First-principles data

Calculations on Fe substituting for In in AgInTe2 [I-42d] (1 in 10) with mBEEF (remark: doubtful: it includes the strain energy of another functional's geometry) yield a substitution energy of 1.25 eV.

With r²SCAN+D3(BJ)-ATM, we obtain for a K dopant on a Ba site (14-fold site) in Bi3Ba5 [No. 193] (substitution level 1/20) a substitution energy of 0.46 eV.

Calculations on a N dopant on a P site (site 3 of 5) in Al2In6P5As3 [No. 1] (substitution level 1/10) with DFT (LDA) (remark: doubtful: it includes the strain energy of another functional's geometry) yield a substitution energy of 0.66 eV.

Calculations on Se substituting for Te (3-fold site) in In2Te3 [Cm] (1 in 21) with SevenNet-l3i5+D3(BJ) (machine-learned potential) yield a substitution energy of -0.32 eV.

With r²SCAN+D3(BJ)-ATM, we obtain for a Cu dopant on a Mg site in ZnMgS2 [No. 115] (substitution level 1/8) a substitution energy of 3.45 eV.

With DFT-HSE06, we obtain for a Co dopant on a Ga site (site 2 of 3) in Ga3In3N4As2 [No. 156] (substitution level 1/9) a substitution energy of 0.02 eV.

Calculations on a Pd dopant on a Pt site in AlGaPt2Sr [No. 119] (substitution level 1/10) with DFT-PBEsol yield a substitution energy of 0.49 eV.

With GAM, we obtain for a Ba dopant on a Cs site (site 2 of 2) in Cs2GeSe4 [No. 12] (substitution level 1/12) (remark: doubtful: it includes the strain energy of another functional's geometry) a substitution energy of 0.01 eV.